When a (100)-oriented Sr2IrCuO6 surface (I4/m) (5.3 Å thick) is calculated with PBEsol+SOC (remark: not the ground state), the largest local spin magnetic moment μ_spin is 0.000 μ_B.